DFT results

| Formula | Symmetry | System | Theory | Remark | Result |
|---|---|---|---|---|---|
| zincblende Si0.5Ge0.5 | - | P_Ge–V_Si pair, an ordered alloy, charge -2, spin 1/2, about Cs symmetry, nucleus: Ge with 3 Si at 2.42 to 2.47 Å, with the most spin, mean of 2 alike | HSE06 | - | integrated spin magnetization in the atom's Voronoi volume 0.207 electrons; s-projected spin magnetization within the atom's PAW sphere 0.059 electrons; atomic p spin population ρ_p (PAW sphere) 0.079 electrons |
| amorphous phase of In-Ga-Zn-O with 1:2:1 cation stoichiometry | - | In atom (bonded to 5 O and 1 H; to 6 O without the defect; 2.17 Å from the defect) at interstitial H (charge -1; as H on metal; nearest metals Zn at 1.6 Å, In at 2.2 Å, Ga at 2.2 Å, Ga at 3.3 Å and Zn at 3.6 Å) | r2SCAN | such values missed their lab check, which had only other elements; a learned potential made the glass; usually not the lowest form at this charge; includes a lasting rearrangement of the glass | ¹¹⁵In NMR quadrupolar coupling parameter C_Q 291 MHz; electric field gradient asymmetry parameter 0.43 |
| Br + Hg system (two neutral atoms in free space) | - | pair energy minus the sum of the isolated-atom energies, lowest state found | scalar-relativistic CCSD(T) | not checked against measurements | two-body interaction energy at 1.8 Å separation 6.495 eV; two-body interaction energy at 2 Å separation 1.879 eV; two-body interaction energy at 2.2 Å separation 0.009 eV; two-body interaction energy at 2.4 Å separation -0.607 eV |
| ferroelectric LiNbO3 | R3c | Ti on Li's site | HSE06 | less sure for a partly filled d or f shell; a charge may not be stable; the host's gap is unsure; this method missed its lab check | transition level ε(2+/1+) measured from the VBM 4.57 eV; transition level ε(2+/1+) measured down from the CBM 0.66 eV |
| cubic BP | - | In_B, charge q = 0, n_def = 1×10²⁰ cm⁻³ | PBEsol (partly with r²SCAN force constants) + T-matrix and Boltzmann transport | the same calculation in r2SCAN missed its lab check; from a small supercell, whose images affect the defect strongly | average defect scattering rate of 1.5 THz phonons from mass contrast alone 0.53 ns⁻¹; average defect scattering rate of 2 THz phonons from mass contrast alone 2.0 ns⁻¹; average defect scattering rate of 3 THz phonons from mass contrast alone 22 ns⁻¹; average defect scattering rate of 4 THz phonons from mass contrast alone 310 ns⁻¹; average defect scattering rate of 6 THz phonons from mass contrast alone 100 ns⁻¹; average defect scattering rate of 8 THz phonons from mass contrast alone 70 ns⁻¹ |
| Ag(110)/w-AlN(0001)/Ag(110) capacitor in short circuit | - | t_FE = 8 cation layers, Ag (FCC) strained to match the FE, single domain, abrupt metal/FE interfaces | PBEsol on r²SCAN+rVV10 geometries | not checked against measurements; the electrode is strained by up to 7.0%; an electrode reconstructed | out-of-plane electric field E_z inside the film (negative if antiparallel to P) -7.4 MV/cm |
| gaseous Ga(CH2tBu)Cl2 | - | name: dichloro(neopentyl)gallium | ωB97M-V without VV10//ωB97X-D3(BJ) | - | total dipole moment 3.36 D |
| B-O bond-breaking reaction of water with the borosilicate glass model B(OH)F-OSi(OH)3 in aqueous solution | - | 3 additional explicit water molecules, pure water, associative mechanism | LC-ωPBE-D3(BJ)/SMD//B3LYP-D4 | this method missed its lab check; the change with temperature is unreliable | log10 of the per-bond transition state theory rate in s⁻¹ at 80 °C in pure H2O 6.5; log10 of the per-bond transition state theory rate in s⁻¹ at 160 °C in pure H2O 6.0 |
| isolated Bi adatom on clean Ta-terminated θ-TaN(0001) | - | - | transition-state theory on rev-vdW-DF2 | the same calculation in r2SCAN+rVV10 missed its lab check on barriers | single-path hopping rate in the most favourable direction at 25 °C 35000 s⁻¹; single-path hopping rate in the most favourable direction at 100 °C 1.2e+06 s⁻¹; single-path hopping rate in the most favourable direction at 250 °C 6.8e+07 s⁻¹; single-path hopping rate in the most favourable direction at 400 °C 6.4e+08 s⁻¹ |
| In2O3 with an amorphous structure | - | O atom (bonded to 4 In; 3.87 Å from the defect) at interstitial H (charge -1; as a hydroxyl; nearest metals In at 2.9 Å, In at 2.9 Å, In at 2.9 Å, In at 3.0 Å and In at 3.0 Å) | r2SCAN | such values missed their lab check; a learned potential made the glass; it may ionize in a larger cell; metals trap two of the electrons, and in HSE06 such forms are almost never as stable as charge +1; includes a lasting rearrangement of the glass | nuclear quadrupole coupling constant C_Q of ¹⁷O 1.40 MHz; electric field gradient asymmetry parameter 0.75 |
| hydroxylated m-ZrO2(-111) with 4.5 × 10¹⁴ bridging OH/cm² | - | reaction O-H* + Ru(EtCp)2 → O-Ru(EtCp)* + EtCpH (Ru(EtCp)2 = bis(ethylcyclopentadienyl)ruthenium) at a full inhibitor layer of aniline (bound by aniline + OH* → C6H6N* + H2O; 2.3 per nm²), lateral cell area 1.33 nm², under 10 Pa of gas | transition-state theory on optB88-vdW//r²SCAN+rVV10 | not checked against measurements; from a constrained structure, not a true saddle; with estimated vibrations | log10(net TOF / s⁻¹) at 150 °C, without competing reactions -9.4; log10(net TOF / s⁻¹) at 250 °C, without competing reactions -7.9; log10(net TOF / s⁻¹) at 350 °C, without competing reactions -6.9 |
| vacancy of Li at the 180° domain wall on (11-20) in R3c LiTaO3 | - | for the Y wall, with a charge--1 defect at (0.25, 0.25, 0.25) in rhombohedral coordinates of the non-polar parent and a wall defect density of 1 per 81 Å² | r²SCAN+rVV10 | not checked against measurements | energy barrier for moving the defect-free domain wall over the same wall area 0.130 eV |